DFT results

Compound; Space group; Theory; Remark; Mean electron effective mass [electron masses]
Mo₄Se₃Te₅; Pm, No. 6; GLLB-SC; doubtful; 0.53
InK₃Cl₆; Fm-3m, No. 225; GGA-PBEsol; -; 0.47
BST50 (BaSrTi₂O₆); P4/mmm, No. 123; PBEsol+U; -; 0.62
alpha-PbO2-type zinc fluoride; -; GGA-PBEsol; -; 0.42